tetragonal K2HgTiTe4 (potassium mercury titanium telluride) (I-42m, #121), (001) in-plane biaxial strain of -4.5%
functional: DFT (PBE)
frequency of the lowest Γ-point optical mode (negative values denote imaginary frequencies): 30.34 cm⁻¹

orthorhombic Mg3Mn4O7 (magnesium manganese oxide) (Immm, #71), (100) in-plane biaxial strain of -1.2%
functional: rigid-ion Morse (force field)
E_strain: 2.700 meV/atom
average in-plane stress (tensile positive): -3.543 GPa

tetragonal CdBi2O6 (cadmium bismuth oxide) (P42/mnm, #136)
functional: MACE-MPA-0 (machine-learned potential)
incompressibility: 106 GPa

BiSbSe3, nanosheet, ε_biax = +2% in plane
functional: DFT (LDA)
EA: 5.36 eV

tetragonal Hf2MnCo intermetallic (P4/mmm, #123), ordered, space group P4/mmm, 33% unlike pairs
functional: DFT (PBEsol)
calculated bandgap: 0.00 eV

hexagonal Ti3Ir3GeSi2 (P-62m, #189), at the lattice parameters of Ti3Co3GeSi2
functional: AM05
density of states within about 0.2 eV of the Fermi energy: 0.550 states/eV per atom

orthorhombic In4PAs3 (Pmm2, #25)
functional: MACE-MPA-0 (machine-learned potential)
remark: without LO-TO splitting
highest Γ-point phonon frequency: 299 cm⁻¹

tetragonal NaSi5 (sodium silicide) (P-421m, #113)
functional: PET-OMat-S (machine-learned potential)
average volume per atom: 18.3 Å3/atom

WMo3S8 (tungsten molybdenum sulfide), nanosheet, uniaxial ε = +1.5% along the shortest lattice translation
functional: DFT (PBEsol)
valence band maximum below the vacuum level: 5.94 eV

In3AlGa2P6 (P31m)
functional: DFT (PBEsol)
remark: doubtful
static relative permittivity: 12.6

rhombohedral ScGaAl2O6 (scandium gallium aluminum oxide) (R3, #146), (0001) in-plane biaxial strain of +4.5%
functional: GW (G₀W₀@PBE)
calculated minimum direct energy gap: 5.049 eV

monoclinic Y3AlO6 (yttrium aluminum oxide) (Cm, #8), (001) in-plane biaxial strain of +1.2%
functional: DFT (PBEsol)
remark: doubtful
hole conductivity effective mass (directional harmonic mean): 2.931 mₑ